{"compound": "Fe5Ga7", "space_group": "I4mm, tetragonal", "method": "PBEsol+DMFT", "largest lasting moment of a d shell in the paramagnet [μB]": 1.261, "largest instantaneous moment of a d shell [μB]": 2.082, "mass enhancement of the quasiparticles": 2.653}
{"compound": "NbMn8Co3", "space_group": "P3m1, trigonal", "method": "PBEsol", "density [g/cm³]": 8.806, "mean distance to the nearest neighbour [Å]": 2.333, "lattice constant a [Å]": 4.559, "lattice constant c [Å]": 7.431, "mean distance from the Co site to its 16 nearest neighbours [Å]": 2.687}
{"compound": "K2VCl3F", "space_group": "Immm, orthorhombic", "system": "↑↓↑↓ spin stacking of (001) planes", "method": "r²SCAN", "calculated band gap [eV]": 1.25}
{"compound": "Mg2CdZnTe4", "space_group": "Pm, monoclinic", "method": "SevenNet-l3i5 (machine-learned potential)", "lowest optical phonon at the zone centre (negative if imaginary) [cm⁻¹]": 28.52}
{"compound": "VTi2Si3C6", "space_group": "P3m1", "system": "+2% uniaxial strain along [11-20], other dimensions held", "method": "PBEsol", "density of states within about 0.4 eV of the Fermi level [states/eV per atom]": 0.318, "energy relative to the unstrained cell [meV/atom]": 4.833, "uniaxial stress, positive in tension [GPa]": 6.796}
{"compound": "MgZr8", "space_group": "P6/mmm", "method": "r²SCAN", "density [g/cm³]": 6.123, "mean distance to the nearest neighbour [Å]": 2.960, "lattice constant a [Å]": 8.682, "lattice constant c [Å]": 3.133, "mean distance from the Mg site to its 14 nearest neighbours [Å]": 3.276}
{"compound": "Mo2CdC", "space_group": "R3m", "system": "on the lattice of Mo2GaC", "method": "r²SCAN", "calculated band gap [eV]": 0.00}
{"compound": "Re2MoTe6", "space_group": "C2/m, monoclinic", "system": "at 2 GPa", "method": "r²SCAN+rVV10", "density of states within about 0.2 eV of the Fermi level [states/eV per atom]": 0.525}
{"compound": "Fe3Pt2Ni", "space_group": "C2/m, monoclinic", "system": "at 6 GPa", "method": "HSE12s", "density of states within about 0.2 eV of the Fermi level [states/eV per atom]": 0.354, "spin polarisation near the Fermi level [%]": -39.66, "largest spin moment on one atom [μB]": 3.522}
{"compound": "PtPd5", "space_group": "P-62m", "system": "on the lattice of PtAg5", "method": "PBEsol", "mean distance to the nearest neighbour [Å]": 2.819, "mean distance from the Pd site to its 12 nearest neighbours [Å]": 2.848}
{"compound": "IrCu11", "space_group": "P-62m, hexagonal", "method": "SevenNet-l3i5 (machine-learned potential)", "bulk modulus [GPa]": 166}
{"compound": "TaCu5", "space_group": "P-62m, hexagonal", "system": "under uniaxial strain of +3% in the [0001] direction", "method": "TM", "density of states within about 0.2 eV of the Fermi level [states/eV per atom]": 0.393}
{"compound": "Hg2Zn5S5Se2", "space_group": "R3m, rhombohedral", "method": "Stillinger-Weber (force field)", "lowest optical phonon at the zone centre (negative if imaginary) [cm⁻¹]": 28.78}
{"compound": "Nb2MoTe6", "space_group": "C2/m", "method": "vdW-DF2", "remark": "doubtful", "density of states within about 0.2 eV of the Fermi level [states/eV per atom]": 0.390}
{"compound": "Ba4SnF10", "space_group": "I4/m, tetragonal", "method": "PET-MAD-S 1.6 (machine-learned potential)", "lowest optical phonon at the zone centre (negative if imaginary) [cm⁻¹]": -72.51}
{"compound": "Hf3ZrC2", "space_group": "Pm, monoclinic", "system": "under uniaxial strain of -2% in the [010] direction", "method": "r²SCAN", "volume [Å³/atom]": 16.4}
{"compound": "AlNbO4", "space_group": "P2/c, monoclinic", "method": "MACE-MPA-0 (machine-learned potential)", "shear modulus (Hill average) [GPa]": 75.84, "Young's modulus (Hill average) [GPa]": 200.6, "Poisson's ratio (Hill average)": 0.322, "longitudinal speed of sound in a polycrystal [km/s]": 7.718, "transverse speed of sound in a polycrystal [km/s]": 3.952, "elastic Debye temperature [K]": 602.3}
{"compound": "Mo3Co2Cu3", "space_group": "R32, rhombohedral", "system": "same cell size and shape as Mo3Rh2Cu3", "method": "SCAN", "net magnetic moment [μB/atom]": 0.31}
{"compound": "Fe13Ge3", "space_group": "Pm-3m", "system": "-1.5% uniaxial strain along [111]", "method": "PBEsol", "lattice constant a [Å]": 5.610, "density [g/cm³]": 8.880, "mean distance to the nearest neighbour [Å]": 2.394, "shortest distance from Fe to its first shell of neighbours [Å]": 2.376, "longest distance from Fe to its first shell of neighbours [Å]": 2.461, "mean transverse strain [%]": 0.292, "experiment": "unstrained Fe13Ge3 (Pm-3m): a = 5.763 Å"}
{"compound": "WN", "space_group": "P6_3mc, hexagonal", "system": "-0.8% (0001) biaxial strain", "method": "PBEsol", "remark": "doubtful", "energy relative to the unstrained cell [meV/atom]": 2.544}
{"compound": "LaAg2Ga2", "space_group": "I4/mmm, tetragonal", "method": "PBEsol", "calculated band gap [eV]": 0.00}
{"compound": "Mg3Si2GeP6", "space_group": "C2, monoclinic", "method": "SevenNet-l3i5 (machine-learned potential)", "remark": "without LO-TO splitting", "highest zone-center phonon frequency [cm-1]": 437}
{"compound": "LaBiIn2O6", "space_group": "Pmn21", "system": "+0.5% biaxial strain in the (010) plane", "method": "PET-OMAD-S (machine-learned potential)", "volume [Å³/atom]": 14.0}
{"compound": "Fe2NiAl3", "space_group": "P4/mmm", "method": "r²SCAN", "density of states within about 0.2 eV of the Fermi level [states/eV per atom]": 0.716, "spin polarisation near the Fermi level [%]": -65.48, "largest spin moment on one atom [μB]": 0.584}